Simulation summary

| crystal | symmetry | theory | formation enthalpy [eV/atom] |
|---|---|---|---|
| MnNi7 | Fm-3m | DFT (r2SCAN) | -0.08 |
| SrGeSe2 | Pmc21 | DFT (r2SCAN) | -1.28 |
| Hf₄Ca₄O₁₁ | Pm | DFT (r2SCAN) | -3.47 |
| Ca3GeN3 | R-3 | r2SCAN+rVV10 | -1.04 |
| Zn7Be8RhS16 | P1 | DFT (r2SCAN) | -0.97 |
| SnInAg₅ | C2/c | DFT (r2SCAN) | 0.01 |
| K₂Cs₂TeO₅ | P4₂/mnm | r2SCANh | -1.59 |
| ScNiSi3 | Cmmm | r2SCAN+rVV10 | -0.66 |
| Al₇Ga₂BiAg₂S₁₆ | C2 | hybrid DFT (HSE06) | -0.91 |
| ordered ZnTe₀.₂₅S₀.₇₅ | P-43m | r2SCAN+rVV10 | -0.81 |
| Zn₂Pd₃Er | P6₃/mmc | DFT (r2SCAN) | -0.76 |
| LaMo6Se4S4 | P1 | r2SCAN+rVV10 | -1.02 |